DFT results

With HSE06, we obtain for a tin-on-magnesium substitution (Sn_Mg) (site 1 of 2) in Ba5SrMg4 (P4/mmm, tetragonal) (1 in 16) (remark: doubtful) a substitutional energy of -1.29 eV.